r2SCAN + spin-orbit coupling predicts that α-GaGeTe (remark: The undoped crystal's own electrons and holes change the coefficient by 10 μV/K or more up to 10¹⁸ per cm³ at 600 K and up to 10¹⁹ at 900 K, and the second set's often at heavier doping and lower temperature too. Those values, of which some even have their sign reversed, hang on the gap, and on giving electrons and holes the same relaxation time. r2SCAN usually makes a gap too narrow. HSE06 gives these bands a gap of 0.80 eV) has an undoped a-axis Seebeck coefficient at room temperature of -551 μV K⁻¹, an undoped a-axis Seebeck coefficient at 600 K of -374 μV K⁻¹, an undoped a-axis Seebeck coefficient at 900 K of -302 μV K⁻¹, a thermoelectric power of the undoped crystal parallel to the c axis at room temperature of 390 μV K⁻¹, a thermoelectric power of the undoped crystal parallel to the c axis at 600 K of 185 μV K⁻¹ and a thermoelectric power of the undoped crystal parallel to the c axis at 900 K of 118 μV K⁻¹. HSE06 predicts that BPrPt₃ (space group P4mm, No. 99) has a Seebeck coefficient S of the undoped material at room temperature of 0 μV K⁻¹, a Seebeck coefficient S of the undoped material at 600 K of 1 μV K⁻¹ and a Seebeck coefficient S of the undoped material at 900 K of 1 μV K⁻¹. HSE06 + spin-orbit coupling gives AlIn₂Sb₃ (space group I4̄m2, No. 119) a Seebeck coefficient S of the undoped material at 600 K of -435 μV K⁻¹ and a Seebeck coefficient S of the undoped material at 900 K of -305 μV K⁻¹. r2SCAN + spin-orbit coupling gives Cu2HgSnTe3S (space group Cm) (remark: The undoped crystal's own electrons and holes change the coefficient by 10 μV/K or more up to 10²⁰ per cm³ at 300 K, up to 10²⁰ at 600 K and up to 10²⁰ at 900 K, and the second set's often at heavier doping and lower temperature too. Those values, of which some even have their sign reversed, hang on the overlap, and on giving electrons and holes the same relaxation time. r2SCAN can close a real gap. HSE06 gives these bands a gap of 0.25 eV) a thermopower S at room temperature (undoped, direction of third-highest electrical conductivity) of -1 μV K⁻¹, a thermopower S at 600 K (undoped, direction of third-highest electrical conductivity) of -15 μV K⁻¹ and a thermopower S at 900 K (undoped, direction of third-highest electrical conductivity) of -25 μV K⁻¹.